Simulation summary

Q: What does PET-OMat-S+D3(BJ) (machine-learned potential) give for In6Ga6S6TeSe5 (P31m)?
A: The bulk modulus is 29 GPa.

Q: What does SevenNet-0 (machine-learned potential) give for a (010) slab of C54 TiGe2 (4.3 Å thick)?
A: The surface energy per unit area is 0.91 J m-2.

Q: What does PBE+D3 give for a sheet of tetragonal CdCl2 (cadmium chloride) (P-4m2, No. 115) (1 layer thick)?
A: The E_vac − E_VBM is 7.93 eV.

Q: What does DFT-PBEsol give for a neutral missing phosphorus atom in monoclinic AgPS3 (C2/m, No. 12) (calculated in a cell of 30 atoms)?
A: The average outward breathing displacement of the defect's nearest neighbours is -0.391 angstrom and the maximum host-atom displacement is 1.665 angstrom.

Q: What does DFT-PBE give for the (010) surface of TiMo (Cmmm) (4.7 Å film)?
A: The ⟨dNN⟩ is 2.639 angstrom, the slab thickness d between the centres of the outermost atoms is 2.237 angstrom and the min. internuclear distance is 2.602 angstrom.

Q: What does DFT-PBE give for a neutral missing carbon atom (site 4 of 5) in rhombohedral ordered Sn0.2Si0.8C (R3m, No. 160) (calculated in a cell of 30 atoms)?
A: The calculated energy gap between occupied and unoccupied states is 0.000 eV.

Q: What does RPBE give for a (110) slab of cubic PbCl2 (lead chloride) (Fm-3m, No. 225) (9.8 Å thick) (remark: doubtful: it includes the strain energy of another functional's geometry)?
A: The surface energy per unit area is -0.01 J m-2.

Q: What does Stillinger-Weber (force field) give for rhombohedral ordered Cd0.5Hg0.5S0.5Te0.5 (R3m, No. 160)?
A: The G_VRH is 20.70 GPa, the VRH-averaged elastic modulus E is 54.71 GPa, the c11 is 79.92 GPa, the c12 is 38.36 GPa, the c13 is 34.36 GPa and the c33 is 85.63 GPa.

Q: What does DFT-PBEsol give for orthorhombic ScTaB2 (scandium tantalum boride) (Pmn21, No. 31)?
A: The electronic density of states near the Fermi level (within about 0.2 eV) is 0.514 states/eV per atom.

Task: estimate the DFT-PBE result for the (11-20) surface of Pt2Si3 (P63/mmc) (3.9 Å film).
Answer: surface energy per unit area 1.15 J m-2

Task: estimate the DFT-r2SCAN result for a neutral Sb-on-Cd antisite in KCdSb (P4/nmm) (24-atom cell).
Answer: average outward breathing displacement of the defect's nearest neighbours 0.054 angstrom and maximum host-atom displacement 0.122 angstrom

Q: What does PBE+D3(BJ) give for a sheet of orthorhombic ordered TiNCl0.75Br0.25 (Fmm2, No. 42) (2L) (remark: doubtful)?
A: The electron affinity is 6.13 eV.

Task: estimate the HSE03 result for the (11-20) surface of GaInAsBi (P3m1) (8.7 Å film).
Answer: E_vac − E_VBM 4.75 eV

Q: What does PBE+D3 give for a (10-10) slab of hexagonal CaHgSb (calcium mercury antimonide) (P-62m, No. 189) (20.7 Å thick)?
A: The work function is 3.24 eV.

Task: estimate the DFT-PBE result for a (111) slab of cubic NiSi2 (nickel silicide) (Fm-3m, No. 225) (15.7 Å thick).
Answer: electronic density of states near the Fermi level (within about 0.2 eV) 0.328 states/eV per atom

Task: estimate the BLYP result for a sheet of orthorhombic ordered W0.5Mo0.5Se2 (Pmmn, No. 59) (4L).
Answer: electron affinity 3.73 eV

Task: estimate the DFT-PBEsol result for monoclinic Y4TaSbNb2O16 (C2, No. 5).
Answer: mean bond length at the Ta site for 4-fold coordination 1.912 angstrom and mean bond length at the Sb site for 4-fold coordination 1.947 angstrom

Q: What does DFT-r2SCAN give for a (111) film of intermetallic AuIn2 (roughly 11 angstroms thick)?
A: The electronic density of states near the Fermi level (within about 0.2 eV) is 0.419 states/eV per atom.

Task: estimate the DFT-HSE06 result for a (10-10) film of Sc2AlN3 (scandium aluminum nitride) (parent-cubic {211} orientation, thickness of about 8 Å, with replacement of the outermost scandium by yttrium).
Answer: electron affinity 2.41 eV

Q: What does HSE06@PBE give for trigonal ordered Ga0.5Al0.5N (P3m1, No. 156)?
A: The calculated band gap is 3.99 eV.

Q: What does DFT-r2SCAN give for a strontium substitutional on potassium in bütschliite K2CaC2O6 (1/8 substitution)?
A: The calculated largest eigenvalue gap in the neighborhood of the Fermi level is 4.109 eV and the calculated energy gap between occupied and unoccupied states is 0.556 eV.

Q: What does DFT (LDA) give for orthorhombic intermetallic PtRu2GaAl2 (Cmmm, No. 65) (remark: doubtful: it includes the strain energy of another functional's geometry)?
A: The ΔHf is -0.71 eV per atom.

Q: What does DFT-PBE give for a (001) slab of orthorhombic intermetallic Ir2Pd3 (Immm, No. 71) (6.8 Å thick)?
A: The work function is 4.65 eV.

Q: What does DFT (LDA) give for monoclinic Ir2PdNiSi2Ge2 (Pm, No. 6)?
A: The atomic volume is 14.2 A^3/atom.